Relaxed structures from a DFT study of CH3 adsorbed on Si-terminated IrSi(011) (axes b < a < c) precovered with 2.5 CH2CHCH2 per nm²

They can include metastable forms and reference structures, such as a clean host or a free molecule. Learned potentials proposed many of the starting structures, and made any amorphous part.

A slab (C13H23Ir48Si48), relaxed in rev-vdW-DF2 with the first 48 atoms held:
132
Lattice="13.176 0 0 -5.5698 11.9409 0 0 0 22.5" pbc="T T F"
Si 6.923 2.416 6
Si -0.296 2.818 6
Si 2.237 5.401 6
Si 8.194 5.803 6
Si -2.449 8.386 6
Si 3.507 8.788 6
Si 6.04 11.371 6
Si -1.179 11.774 6
Ir 0.398 0.6 6.788
Ir 4.62 2.107 6.788
Ir 8.888 3.585 6.788
Ir -0.066 5.092 6.788
Ir 4.201 6.571 6.788
Ir 8.423 8.078 6.788
Ir -0.485 9.556 6.788
Ir 3.737 11.063 6.788
Ir 6.696 0.194 7.05
Ir 10.963 1.672 7.05
Ir 2.009 3.179 7.05
Ir 6.277 4.657 7.05
Ir -2.677 6.164 7.05
Ir 1.59 7.643 7.05
Ir 5.812 9.15 7.05
Ir -3.096 10.628 7.05
Si 2.703 0.961 7.837
Si 8.66 1.364 7.837
Si 11.193 3.947 7.837
Si 3.973 4.349 7.837
Si 6.506 6.932 7.837
Si -0.713 7.334 7.837
Si 1.82 9.917 7.837
Si 7.777 10.319 7.837
Si 12.434 0.724 8.916
Si 5.215 1.126 8.916
Si 7.747 3.709 8.916
Si 0.528 4.111 8.916
Si 3.061 6.694 8.916
Si 9.018 7.096 8.916
Si -1.625 9.68 8.916
Si 4.331 10.082 8.916
Ir 10.131 0.415 9.704
Ir 1.222 1.894 9.704
Ir 5.444 3.401 9.704
Ir 9.712 4.879 9.704
Ir 0.758 6.386 9.704
Ir 5.025 7.864 9.704
Ir -3.929 9.371 9.704
Ir 0.339 10.849 9.704
Ir 7.506 1.488 9.919
Ir -1.373 2.958 9.882
Ir 2.822 4.474 9.917
Ir -1.863 7.452 9.924
Ir 2.429 8.921 9.867
Ir 6.625 10.456 9.915
Ir -2.253 11.911 9.889
Ir 7.141 5.989 9.973
Si 3.487 2.265 10.697
Si 9.533 2.62 10.666
Si -1.183 5.242 10.711
Si 4.845 5.606 10.677
Si 7.311 8.277 10.699
Si 0.139 8.607 10.67
Si 2.608 11.215 10.689
Si -4.523 11.589 10.667
Si 0.088 2.011 11.898
Si 6.017 2.375 11.886
Si 8.569 4.928 11.874
Si 1.334 5.381 11.892
Si 3.889 7.948 11.883
Si -3.352 8.334 11.884
Si -0.808 10.925 11.911
Si 5.139 11.345 11.877
Ir 1.557 7.71 12.425
Ir 10.921 1.719 12.479
Ir 6.214 4.676 12.502
Ir 5.874 9.125 12.516
Ir -3.158 10.651 12.494
Ir 6.752 0.167 12.558
Ir 8.29 2.696 12.621
Ir 2.074 3.175 12.567
Ir 3.613 5.704 12.631
Ir -2.631 6.132 12.584
Ir 3.22 10.155 12.65
Ir 7.412 11.697 12.608
Ir 4.087 1.188 12.654
Ir -0.591 4.197 12.69
Ir 7.9 7.072 12.725
Ir -1.074 8.67 12.657
Si 9.052 0.503 13.537
Si 1.804 0.859 13.536
Si 10.282 3.807 13.54
Si 8.121 9.508 13.528
Si 0.924 9.81 13.536
Si 4.361 3.478 13.556
Si -0.296 6.481 13.57
Si 5.581 6.828 13.554
C 9.991 6.077 14.735
C 5.825 9.145 14.742
C 6.809 0.119 14.802
C 2.11 3.108 14.809
C 8.665 6.752 14.763
H 5.041 9.882 14.966
H 6.086 0.901 15.068
H 1.395 3.895 15.079
C 1.618 1.717 15.221
C 10.028 4.621 15.226
H 7.87 6.113 15.175
H -2.425 6.698 15.22
C 5.417 7.741 15.215
C 7.203 9.645 15.203
C 0.767 10.664 15.226
C 8.232 0.49 15.255
C 3.536 3.459 15.27
H 8.716 7.694 15.313
C 0.062 6.475 15.438
H 7.163 10.722 15.443
H 0.547 1.73 15.484
H 4.364 7.722 15.54
H -0.298 10.668 15.51
H 1.143 6.296 15.555
H 8.266 1.495 15.707
H 3.582 4.46 15.731
H 9.114 4.32 15.761
H 10.894 4.434 15.88
H -0.16 7.462 15.877
H 3.952 2.725 15.979
H -0.482 5.699 15.994
H 6.041 7.35 16.034
H 1.355 10.226 16.048
H 3.089 11.707 15.968
H 2.184 1.272 16.055
H 7.592 9.118 16.088

A slab (C13H23Ir48Si48), relaxed in rev-vdW-DF2 with the first 48 atoms held:
132
Lattice="13.176 0 0 -5.5698 11.9409 0 0 0 22.5" pbc="T T F"
Si 6.923 2.416 6
Si -0.296 2.818 6
Si 2.237 5.401 6
Si 8.194 5.803 6
Si -2.449 8.386 6
Si 3.507 8.788 6
Si 6.04 11.371 6
Si -1.179 11.774 6
Ir 0.398 0.6 6.788
Ir 4.62 2.107 6.788
Ir 8.888 3.585 6.788
Ir -0.066 5.092 6.788
Ir 4.201 6.571 6.788
Ir 8.423 8.078 6.788
Ir -0.485 9.556 6.788
Ir 3.737 11.063 6.788
Ir 6.696 0.194 7.05
Ir 10.963 1.672 7.05
Ir 2.009 3.179 7.05
Ir 6.277 4.657 7.05
Ir -2.677 6.164 7.05
Ir 1.59 7.643 7.05
Ir 5.812 9.15 7.05
Ir -3.096 10.628 7.05
Si 2.703 0.961 7.837
Si 8.66 1.364 7.837
Si 11.193 3.947 7.837
Si 3.973 4.349 7.837
Si 6.506 6.932 7.837
Si -0.713 7.334 7.837
Si 1.82 9.917 7.837
Si 7.777 10.319 7.837
Si 12.434 0.724 8.916
Si 5.215 1.126 8.916
Si 7.747 3.709 8.916
Si 0.528 4.111 8.916
Si 3.061 6.694 8.916
Si 9.018 7.096 8.916
Si -1.625 9.68 8.916
Si 4.331 10.082 8.916
Ir 10.131 0.415 9.704
Ir 1.222 1.894 9.704
Ir 5.444 3.401 9.704
Ir 9.712 4.879 9.704
Ir 0.758 6.386 9.704
Ir 5.025 7.864 9.704
Ir -3.929 9.371 9.704
Ir 0.339 10.849 9.704
Ir 7.512 1.497 9.926
Ir -1.372 2.955 9.886
Ir 2.826 4.475 9.918
Ir 7.11 5.935 9.946
Ir -1.863 7.461 9.925
Ir 2.431 8.925 9.882
Ir 6.626 10.448 9.915
Ir -2.256 11.906 9.879
Si 3.497 2.26 10.687
Si 9.531 2.632 10.677
Si -1.194 5.253 10.698
Si 4.836 5.614 10.686
Si 7.294 8.246 10.691
Si 0.159 8.601 10.672
Si 2.607 11.222 10.695
Si -4.527 11.586 10.67
Si 0.09 1.999 11.895
Si 6.046 2.433 11.874
Si 8.592 4.999 11.9
Si 1.371 5.4 11.881
Si 3.898 7.986 11.887
Si -3.323 8.374 11.887
Si -0.782 10.961 11.898
Si 5.149 11.369 11.876
Ir 10.934 1.733 12.49
Ir 2.066 3.182 12.541
Ir 1.564 7.709 12.489
Ir -3.124 10.691 12.482
Ir 6.764 0.214 12.565
Ir -2.602 6.164 12.59
Ir -1.049 8.71 12.638
Ir 5.883 9.177 12.559
Ir 7.43 11.69 12.631
Ir 4.107 1.224 12.662
Ir 8.339 2.737 12.653
Ir -0.564 4.216 12.659
Ir 6.295 4.681 12.726
Ir 3.652 5.727 12.654
Ir 7.91 7.206 12.656
Ir 3.22 10.183 12.667
Si 9.065 0.518 13.549
Si 1.819 0.873 13.539
Si 4.313 3.481 13.54
Si -0.295 6.5 13.55
Si 5.593 6.926 13.533
Si 8.189 9.486 13.542
Si 10.331 3.857 13.551
Si 0.935 9.844 13.554
C 6.813 0.169 14.808
C 2.086 3.142 14.788
C 6.722 4.475 14.835
C -2.521 6.083 14.839
C 5.938 9.151 14.806
H 1.363 3.927 15.046
H 6.114 0.971 15.079
H 6.989 3.439 15.095
H 7.573 5.124 15.07
H 9.856 6.779 15.128
H 5.233 9.951 15.062
C 1.609 1.749 15.211
C 5.435 7.768 15.228
C 0.731 10.729 15.226
C 8.248 0.492 15.268
C 3.506 3.509 15.258
C 10.35 4.641 15.274
C -1.132 6.584 15.262
C 7.368 9.49 15.26
H 0.535 1.751 15.459
H 5.872 4.782 15.462
H 4.366 7.795 15.497
H -0.347 10.755 15.458
H -1.158 7.639 15.582
H 3.535 4.524 15.69
H 7.427 10.493 15.712
H 8.313 1.478 15.757
H 9.393 4.551 15.807
H 11.14 4.212 15.912
H 3.916 2.799 15.995
H 7.779 8.755 15.972
H 3.087 11.674 15.954
H 2.171 1.325 16.059
H -0.678 5.98 16.064
H 6.001 7.322 16.061
H 1.269 10.291 16.082

A slab (C13H23Ir48Si48), relaxed in rev-vdW-DF2 with the first 48 atoms held:
132
Lattice="13.176 0 0 -5.5698 11.9409 0 0 0 22.5" pbc="T T F"
Si 6.923 2.416 6
Si -0.296 2.818 6
Si 2.237 5.401 6
Si 8.194 5.803 6
Si -2.449 8.386 6
Si 3.507 8.788 6
Si 6.04 11.371 6
Si -1.179 11.774 6
Ir 0.398 0.6 6.788
Ir 4.62 2.107 6.788
Ir 8.888 3.585 6.788
Ir -0.066 5.092 6.788
Ir 4.201 6.571 6.788
Ir 8.423 8.078 6.788
Ir -0.485 9.556 6.788
Ir 3.737 11.063 6.788
Ir 6.696 0.194 7.05
Ir 10.963 1.672 7.05
Ir 2.009 3.179 7.05
Ir 6.277 4.657 7.05
Ir -2.677 6.164 7.05
Ir 1.59 7.643 7.05
Ir 5.812 9.15 7.05
Ir -3.096 10.628 7.05
Si 2.703 0.961 7.837
Si 8.66 1.364 7.837
Si 11.193 3.947 7.837
Si 3.973 4.349 7.837
Si 6.506 6.932 7.837
Si -0.713 7.334 7.837
Si 1.82 9.917 7.837
Si 7.777 10.319 7.837
Si 12.434 0.724 8.916
Si 5.215 1.126 8.916
Si 7.747 3.709 8.916
Si 0.528 4.111 8.916
Si 3.061 6.694 8.916
Si 9.018 7.096 8.916
Si -1.625 9.68 8.916
Si 4.331 10.082 8.916
Ir 10.131 0.415 9.704
Ir 1.222 1.894 9.704
Ir 5.444 3.401 9.704
Ir 9.712 4.879 9.704
Ir 0.758 6.386 9.704
Ir 5.025 7.864 9.704
Ir -3.929 9.371 9.704
Ir 0.339 10.849 9.704
Ir 7.513 1.496 9.919
Ir -1.366 2.974 9.892
Ir 2.826 4.481 9.925
Ir 7.131 5.944 9.882
Ir 2.432 8.927 9.87
Ir 6.631 10.453 9.925
Ir -2.251 11.916 9.885
Ir -1.869 7.443 9.981
Si 3.494 2.27 10.701
Si 9.534 2.638 10.667
Si 4.865 5.609 10.676
Si 7.3 8.243 10.691
Si 0.148 8.61 10.692
Si 2.612 11.219 10.699
Si -4.522 11.591 10.676
Si -1.214 5.252 10.764
Si 0.107 2.047 11.905
Si 6.051 2.434 11.888
Si 8.684 5.045 11.917
Si 1.356 5.414 11.883
Si 3.931 7.992 11.892
Si -3.289 8.388 11.903
Si -0.771 10.958 11.916
Si 5.168 11.374 11.883
Ir 1.607 7.742 12.439
Ir 10.949 1.74 12.471
Ir 6.289 4.747 12.506
Ir -3.114 10.705 12.493
Ir 6.78 0.224 12.562
Ir 8.337 2.773 12.634
Ir 2.089 3.208 12.581
Ir 3.646 5.733 12.629
Ir 5.889 9.175 12.568
Ir 7.447 11.715 12.637
Ir 4.123 1.238 12.667
Ir -0.583 4.247 12.741
Ir 7.911 7.227 12.662
Ir -0.999 8.716 12.709
Ir 3.242 10.198 12.676
Ir -2.598 6.282 12.918
Si 9.074 0.554 13.538
Si 1.833 0.897 13.548
Si 4.397 3.534 13.541
Si 5.621 6.867 13.543
Si 8.181 9.514 13.54
Si 10.334 3.773 13.61
Si -0.191 6.507 13.637
Si 0.966 9.87 13.558
C 6.837 0.188 14.809
C 2.16 3.138 14.82
H 8.532 5.824 14.798
C 5.93 9.133 14.805
C 9.615 5.741 14.958
C -2.808 6.931 15.044
H -3.328 7.891 15.035
H 6.119 0.977 15.071
H 1.447 3.923 15.097
H 5.204 9.913 15.072
C 1.672 1.748 15.239
C 5.46 7.737 15.228
C 0.79 10.739 15.241
C 8.263 0.549 15.259
C 3.59 3.494 15.266
C 7.35 9.509 15.26
C 10.081 4.381 15.396
H 1.482 6.187 15.419
C 0.409 6.438 15.446
H 0.606 1.763 15.52
H 4.394 7.739 15.51
H -0.281 10.743 15.505
H -1.889 6.925 15.628
H 8.304 1.552 15.713
H 3.636 4.489 15.74
H 7.384 10.521 15.697
H 11.037 4.416 15.941
H 0.317 7.426 15.927
H 4.019 2.753 15.96
H 9.326 3.837 15.979
H 7.769 8.797 15.989
H 3.117 11.762 15.969
H 2.251 1.3 16.062
H -0.109 5.687 16.062
H 6.043 7.302 16.056
H 1.364 10.312 16.08

A slab (C13H23Ir48Si48), relaxed in rev-vdW-DF2 with the first 48 atoms held:
132
Lattice="13.176 0 0 -5.5698 11.9409 0 0 0 22.5" pbc="T T F"
Si 6.923 2.416 6
Si -0.296 2.818 6
Si 2.237 5.401 6
Si 8.194 5.803 6
Si -2.449 8.386 6
Si 3.507 8.788 6
Si 6.04 11.371 6
Si -1.179 11.774 6
Ir 0.398 0.6 6.788
Ir 4.62 2.107 6.788
Ir 8.888 3.585 6.788
Ir -0.066 5.092 6.788
Ir 4.201 6.571 6.788
Ir 8.423 8.078 6.788
Ir -0.485 9.556 6.788
Ir 3.737 11.063 6.788
Ir 6.696 0.194 7.05
Ir 10.963 1.672 7.05
Ir 2.009 3.179 7.05
Ir 6.277 4.657 7.05
Ir -2.677 6.164 7.05
Ir 1.59 7.643 7.05
Ir 5.812 9.15 7.05
Ir -3.096 10.628 7.05
Si 2.703 0.961 7.837
Si 8.66 1.364 7.837
Si 11.193 3.947 7.837
Si 3.973 4.349 7.837
Si 6.506 6.932 7.837
Si -0.713 7.334 7.837
Si 1.82 9.917 7.837
Si 7.777 10.319 7.837
Si 12.434 0.724 8.916
Si 5.215 1.126 8.916
Si 7.747 3.709 8.916
Si 0.528 4.111 8.916
Si 3.061 6.694 8.916
Si 9.018 7.096 8.916
Si -1.625 9.68 8.916
Si 4.331 10.082 8.916
Ir 10.131 0.415 9.704
Ir 1.222 1.894 9.704
Ir 5.444 3.401 9.704
Ir 9.712 4.879 9.704
Ir 0.758 6.386 9.704
Ir 5.025 7.864 9.704
Ir -3.929 9.371 9.704
Ir 0.339 10.849 9.704
Ir 7.512 1.497 9.921
Ir -1.368 2.96 9.882
Ir 2.826 4.484 9.925
Ir 7.12 5.942 9.887
Ir -1.866 7.462 9.884
Ir 2.431 8.928 9.877
Ir 6.63 10.45 9.922
Ir -2.253 11.915 9.886
Si 3.49 2.271 10.703
Si 9.534 2.635 10.675
Si -1.183 5.246 10.7
Si 4.853 5.614 10.687
Si 7.304 8.232 10.713
Si 0.137 8.606 10.684
Si 2.608 11.224 10.696
Si -4.526 11.589 10.674
Si 0.104 2.033 11.905
Si 6.034 2.432 11.89
Si 8.594 5.014 11.927
Si 1.344 5.42 11.914
Si 3.916 7.997 11.901
Si -3.322 8.384 11.904
Si -0.784 10.962 11.912
Si 5.162 11.394 11.885
Ir 10.935 1.775 12.491
Ir 6.249 4.748 12.523
Ir -2.551 6.171 12.475
Ir 1.573 7.743 12.454
Ir -3.128 10.702 12.494
Ir 6.766 0.215 12.563
Ir 8.308 2.759 12.63
Ir 2.084 3.206 12.581
Ir 3.63 5.747 12.643
Ir 5.889 9.185 12.561
Ir 7.437 11.718 12.637
Ir 4.112 1.235 12.67
Ir -0.574 4.228 12.704
Ir 7.929 7.208 12.699
Ir -1.052 8.711 12.68
Ir 3.237 10.204 12.67
Si 9.061 0.558 13.541
Si 0.944 9.856 13.548
Si 1.822 0.898 13.554
Si 4.373 3.529 13.552
Si 10.292 3.909 13.58
Si -0.339 6.517 13.607
Si 5.624 6.888 13.563
Si 8.187 9.499 13.561
C 6.82 0.171 14.807
C 2.136 3.15 14.824
C 5.908 9.183 14.795
H 5.2 9.987 15.04
H 6.103 0.96 15.07
H 1.423 3.94 15.093
C 1.645 1.76 15.239
C 5.386 7.807 15.217
C 0.771 10.721 15.232
C 8.244 0.533 15.262
C 3.564 3.502 15.275
C 7.33 9.535 15.263
H 4.299 7.843 15.405
H 0.574 1.775 15.505
C 10.069 4.046 15.488
C -0.03 6.555 15.479
H -0.3 10.727 15.496
H 8.276 1.529 15.733
H 7.893 4.265 15.745
H 3.612 4.501 15.741
H 1.043 6.388 15.664
H 7.375 10.553 15.684
C 8.842 4.807 15.835
H 10.037 3.009 15.859
H 10.973 4.53 15.888
H -0.291 7.55 15.874
H 3.988 2.764 15.976
H -0.606 5.795 16.025
H 7.737 8.828 16.001
H 3.102 11.739 15.963
H 2.213 1.316 16.073
H 5.88 7.385 16.106
H 1.342 10.288 16.068
C 8.813 6.108 16.155
H 9.727 6.705 16.219
H 7.873 6.61 16.375

A slab (C12H20Ir48Si48), relaxed in rev-vdW-DF2 with the first 48 atoms held:
128
Lattice="13.176 0 0 -5.5698 11.9409 0 0 0 22.5" pbc="T T F"
Si 6.923 2.416 6
Si -0.296 2.818 6
Si 2.237 5.401 6
Si 8.194 5.803 6
Si -2.449 8.386 6
Si 3.507 8.788 6
Si 6.04 11.371 6
Si -1.179 11.774 6
Ir 0.398 0.6 6.788
Ir 4.62 2.107 6.788
Ir 8.888 3.585 6.788
Ir -0.066 5.092 6.788
Ir 4.201 6.571 6.788
Ir 8.423 8.078 6.788
Ir -0.485 9.556 6.788
Ir 3.737 11.063 6.788
Ir 6.696 0.194 7.05
Ir 10.963 1.672 7.05
Ir 2.009 3.179 7.05
Ir 6.277 4.657 7.05
Ir -2.677 6.164 7.05
Ir 1.59 7.643 7.05
Ir 5.812 9.15 7.05
Ir -3.096 10.628 7.05
Si 2.703 0.961 7.837
Si 8.66 1.364 7.837
Si 11.193 3.947 7.837
Si 3.973 4.349 7.837
Si 6.506 6.932 7.837
Si -0.713 7.334 7.837
Si 1.82 9.917 7.837
Si 7.777 10.319 7.837
Si 12.434 0.724 8.916
Si 5.215 1.126 8.916
Si 7.747 3.709 8.916
Si 0.528 4.111 8.916
Si 3.061 6.694 8.916
Si 9.018 7.096 8.916
Si -1.625 9.68 8.916
Si 4.331 10.082 8.916
Ir 10.131 0.415 9.704
Ir 1.222 1.894 9.704
Ir 5.444 3.401 9.704
Ir 9.712 4.879 9.704
Ir 0.758 6.386 9.704
Ir 5.025 7.864 9.704
Ir -3.929 9.371 9.704
Ir 0.339 10.849 9.704
Ir 7.513 1.498 9.917
Ir -1.368 2.972 9.893
Ir 2.831 4.477 9.929
Ir 7.129 5.944 9.884
Ir 2.432 8.93 9.896
Ir 6.632 10.452 9.925
Ir -2.254 11.915 9.885
Ir -1.864 7.449 9.986
Si 3.498 2.264 10.704
Si 9.533 2.637 10.667
Si -1.208 5.242 10.749
Si 4.867 5.609 10.688
Si 7.3 8.241 10.698
Si 0.162 8.613 10.701
Si 2.614 11.224 10.698
Si -4.522 11.59 10.684
Si 1.41 5.388 11.839
Si 0.11 2.049 11.902
Si 6.048 2.441 11.886
Si 8.665 5.04 11.911
Si 3.926 7.992 11.902
Si -3.3 8.407 11.903
Si -0.773 10.979 11.904
Si 5.172 11.373 11.88
Ir 10.951 1.74 12.473
Ir 6.292 4.747 12.525
Ir 1.597 7.719 12.516
Ir -3.115 10.722 12.513
Ir 6.784 0.234 12.56
Ir 8.336 2.769 12.634
Ir 2.092 3.206 12.588
Ir 5.89 9.177 12.574
Ir 7.445 11.721 12.645
Ir 4.123 1.246 12.68
Ir 3.665 5.734 12.652
Ir 7.914 7.234 12.677
Ir -1.012 8.748 12.699
Ir 3.238 10.2 12.674
Ir -0.581 4.254 12.764
Ir -2.616 6.273 12.871
Si -0.231 6.512 13.38
Si 9.077 0.553 13.54
Si 1.826 0.907 13.567
Si 4.405 3.529 13.557
Si 10.325 3.77 13.605
Si 5.633 6.877 13.557
Si 8.183 9.522 13.552
Si 0.964 9.897 13.558
C 6.84 0.207 14.809
C 2.154 3.164 14.823
C 5.932 9.142 14.814
H 8.61 5.955 14.861
C 9.688 5.775 14.974
C -2.633 6.892 15.042
H 6.135 1.009 15.067
H 1.455 3.968 15.09
H -3.046 7.903 15.063
H 5.212 9.928 15.077
C 1.645 1.782 15.246
C 5.452 7.75 15.238
C 0.77 10.766 15.237
C 8.271 0.546 15.262
C 3.587 3.499 15.278
C 7.355 9.507 15.27
C 10.074 4.386 15.389
H 0.572 1.81 15.498
H 4.381 7.757 15.499
H -0.306 10.784 15.48
H -1.683 6.781 15.574
H 8.324 1.544 15.728
H 7.394 10.512 15.722
H 3.643 4.492 15.753
H 11.021 4.364 15.949
H 4.003 2.75 15.971
H 9.283 3.872 15.951
H 7.774 8.782 15.986
H 3.116 11.745 15.964
H 2.198 1.34 16.091
H 6.019 7.318 16.079
H 1.322 10.332 16.087
